Calculated properties

MS-PBEl run on CaRuP(101) slab [#129], 10.4-Å-thick slab (remark: doubtful: it includes the strain energy of another functional's geometry) finished: surface formation energy = 1.04 J/m2